DFT results

According to PET-MAD-S 1.6 (machine-learned potential), the (1 0 0) surface plane of ordered GaAs0.2Sb0.8 in I-4m2, #119 (4.3 Å thick layer) has a γ_surf of 0.48 J/m². According to MACE-MPA-0+D3(BJ) (machine-learned potential), the (11-20) surface plane of aluminium monoxycarbide in P-6m2, #187 (6.9 Å thick layer) has a γ_surf of 1.64 J/m². According to vdW-DF2, the (1 1 0) surface plane of WTiSi4 in F222, #22 (4.0 Å thick layer) (remark: doubtful: it includes the strain energy of another functional's geometry) has a γ_surf of 1.43 J/m². At the PBE level, the (0001) surface plane of A-type lanthanum(III) oxide (18.5 Å thick layer) shows a γ_surf of 0.64 J/m². At the vdW-DF-C09 level, the (0 0 1) surface plane of beta-TaNO in P2_1/c, #14 (5.2 Å thick layer) (remark: doubtful: it includes the strain energy of another functional's geometry) shows a γ_surf of 2.01 J/m². At the SevenNet-0 (machine-learned potential) level, the (0 0 1) surface plane of rock-salt barium monoselenide in Fm-3m, #225 (13.3 Å thick layer) shows a γ_surf of 0.24 J/m². At the r²SCAN level, the (11-20) surface of VMoN2 in P-6m2 (6.9 Å film) shows a γ_surf of 2.63 J/m². At the SevenNet-0 (machine-learned potential) level, the (001) surface of CdBiS2Cl in Pnma (18.8 Å film) shows a γ_surf of 0.26 J/m². According to rigid-ion Morse (force field), the (0001) surface plane of quartz-type germanium oxide (9.5 Å thick layer) has a γ_surf of 1.22 J/m². At the WC level, the (1 0 0) surface plane of NiCoHfSi2 in I-4m2, #119 (7.4 Å thick layer) (remark: doubtful: it includes the strain energy of another functional's geometry) shows a γ_surf of 2.54 J/m². At the SevenNet-0 (machine-learned potential) level, the (100) surface of Au3In in Pmmn (4.7 Å film) shows a γ_surf of 0.43 J/m². In the lab, ZrO2 (tetragonal, P42/nmc) shows a mean surface energy of 0.9 J/m² (powder, nanostructure, surface enthalpy, nanocrystalline, area from XRD crystallite size, oxide melt solution calorimetry). According to PET-OMAD-S (machine-learned potential), the (1 0 0) surface plane of tetragonal zirconium oxide (7.2 Å thick layer) has a γ_surf of 1.12 J/m². At the PBEsol level, the (1 0 0) surface plane of ordered Zr0.5Ti0.5O2 in I-4m2, #119 (5.9 Å thick layer) (remark: doubtful: it includes the strain energy of another functional's geometry) shows a γ_surf of 0.78 J/m². According to PET-OMat-S (machine-learned potential), the (10-10) surface plane of TaZrLi in P6_3/mmc, #194 (12.4 Å thick layer) has a γ_surf of 1.39 J/m². At the SevenNet-0 (machine-learned potential) level, the (1 0 0) surface plane of ordered Si1.5Ge0.5C in C2, #5 (5.1 Å thick layer) shows a γ_surf of 0.90 J/m². At the PET-OMAD-S (machine-learned potential) level, the (1 1 0) surface plane of L10 ZnPt (6.1 Å thick layer) shows a γ_surf of 1.70 J/m².